First-principles data

At the r2SCAN with HSE06 band edges level, Ga_In in ordered In1.5Ga0.5O3 (space group R-3, no. 148) shows a unpaired electrons (charge +2) of 0.00, a unpaired electrons (charge +1) of 1 and a unpaired electrons (charge 0) of 0.00.
According to r2SCAN+rVV10, the (100) surface of Ba2Sr2Bi2O (space group I4/mmm) (ending in Ba2Sr2Bi2O over Ba2Sr2Bi2O) has an outer atoms move out from slab middle (O) of -0.12 Å, an outer atoms move out from slab middle (Bi) of -0.07 Å and an outer atoms move out from slab middle (Ba) of -0.15 Å.
At the DD-RSH-CAM level, S_N in monoammine lithium borohydride (space group Pnma, no. 62) shows a transition level above valence band (+1/-1) of 5.71 eV and a transition level below conduction band (+1/-1) of 4.44 eV.
At the DFT (r2SCAN) level, the ordered ZnSiSb0.5As1.5(11-1) surface (space group C2, no. 5) (ZnAs-terminated, with SiAs beneath, from the bulk band edges) shows an ionization energy of 5.03 eV.
At the r2SCAN+rVV10 level, the (001) surface of ZnInGaTeSe3 (space group P1) (ending in half a plane of Te over Ga, from the bulk band edges) shows an ionization energy of 5.88 eV.
At the r2SCAN with HSE06 band edges level, Ti_Ta in lithiowodginite (LiTa3O8) (site 8f at 0.24 0.09 0.75) shows a zero phonon line (electron capture at charge 0) of 4.02 eV, a relaxation energy (electron capture at charge 0) of 1.07 eV, a mean phonon energy (electron capture at charge 0) of 63 meV, a lower bound on the Huang Rhys factor (electron capture at charge 0) of 17.0, a classical barrier to nonradiative capture (electron capture at charge 0) of 2.05 eV and an emission peak if radiative (electron capture at charge 0) of 2.96 eV.
At the DFT (r2SCAN) level, the olivine NaYGeO4(010) surface (terminated by half a plane of Na, with O beneath) shows a filled surface states above valence top of 0.52 eV and a tensile surface stress averaged over directions of 0.2 N/m.
According to r2SCAN+rVV10 with HSE06 band edges, Ge on Cd's site in Cd2Ge2As3P (space group C2) (remark: further charges may be stable) has a unpaired electrons (charge +2) of 0.00, a unpaired electrons (charge +1) of 1 and a unpaired electrons (charge 0) of 0.00.
According to DFT (r2SCAN), the SrMg4Ag2(100) surface (space group P42/mnm, no. 136) (Sr-terminated, with Mg beneath) has a work function of 2.62 eV.
At the DD-RSH-CAM level, Ho on Na's site in Na2LuMoO4(PO4) (space group Ibca) (remark: 4f levels left out) shows a transition level above valence band (+2/+1) of 5.54 eV, a transition level below conduction band (+2/+1) of 2.66 eV, a transition level above valence band (+1/0) of 6.10 eV and a transition level below conduction band (+1/0) of 2.09 eV.
At the r2SCAN with HSE06 band edges level, Li on Mg's site in Mg2Zn3SeS4 (space group I-4m2) (remark: further charges may be stable) shows a transition level above valence band (0/-1) of 1.02 eV and a transition level below conduction band (0/-1) of 2.51 eV.
At the r2SCAN+rVV10 with HSE06 band edges level, N_Se in BaCu2GeSe4 (space group P3121, no. 152) (site 6c at 0.11 0.77 0.5, in the growth that favours it most) shows a formation energy with Fermi level at valence band top (charge 0) of 2.79 eV and a formation energy with Fermi level at valence band top (charge -1) of 3.31 eV.
According to r2SCAN with HSE06 band edges, N_O in zinkosite (zinc(II) sulfate) (site 4c at 0.35 0.25 0.45) (remark: By its imaginary polar vibration the perfect crystal would distort at 0 K, and these numbers are for the undistorted form) has a zero phonon line (electron capture at charge 0) of 3.95 eV, a relaxation energy (electron capture at charge 0) of 1.85 eV, a mean phonon energy (electron capture at charge 0) of 78 meV, a classical barrier to nonradiative capture (electron capture at charge 0) of 0.59 eV, an emission peak if radiative (electron capture at charge 0) of 2.10 eV and an emission width at 300 K (electron capture at charge 0) of 0.94 eV.
According to r2SCAN+rVV10, the LaScSb(103) surface (space group I4/mmm, no. 139) (terminated by half a plane of Sc, with Sb beneath) has a surface energy of 1.20 J/m2.
At the hybrid DFT (HSE06) level, the SiSeS(001) surface (space group C2/m, no. 12) (Se-terminated, with S beneath, from the bulk band edges) shows an electron affinity of 3.20 eV.
According to DFT (r2SCAN), O on S's site next to a vacancy of S in 2H-WS2 (space group P63/mmc) has a lowest energy found relative to the nearest pair (charge 0, 4.44 Å apart) of 0.13 eV and a lowest energy found relative to the nearest pair (charge 0, 4.74 Å apart) of 0.04 eV.
According to DFT (r2SCAN), the Gd5Au2Sb(101) surface (space group I4/mcm, no. 140) (terminated by half a plane of Gd, with Gd and Au beneath) has a moment within spheres of topmost atoms (Gd) of 7.50 μB.
At the DFT (r2SCAN) level, the ordered PbZr0.5Ti0.5O3(11-20) surface (space group R3m, no. 160) (O-terminated, with half a plane of O and Pb2ZrTiO2 beneath) shows an outer atoms move out from slab middle (O) of -0.34 Å.
At the r2SCAN+rVV10 with HSE06 band edges level, H_i in ordered InAs0.75P0.25 (space group P-43m, no. 215) shows a transition level above valence band (+1/0) of 0.65 eV and a transition level below conduction band (+1/0) of 0.00 eV.
At the DFT (r2SCAN) level, the (10-12) surface of CaMg2As2 (space group P-3m1) (ending in As over Mg, from the bulk band edges) shows an electron affinity of 2.88 eV.
At the r2SCAN+rVV10 with HSE06 band edges level, V_Tl in TlRe3Se4Cl2 (space group P-1, no. 2) (in the growth that favours it most) (remark: further charges may be stable) shows a formation energy with Fermi level in mid gap of -0.12 eV.
According to r2SCAN+U on a learned potential's paths, Sr migration by the vacancy mechanism in alpha-Sr2VO4 (space group I4/mmm) (charge: 2, path: the easiest) has a migration barrier of 1.75 eV.
According to r2SCAN with HSE06 band edges, Y_i in M-yttrium orthotantalate (space group C2/c, no. 15) has a unpaired electrons (charge -3) of 0.00.
At the DD-RSH-CAM level, O_P in trilithium heptaphosphide (space group P212121, no. 19) (site 4a at 0.03 0.93 0.23) (remark: further charges may be stable) shows a transition level above valence band (+1/-1) of 1.18 eV and a transition level below conduction band (+1/-1) of 1.70 eV.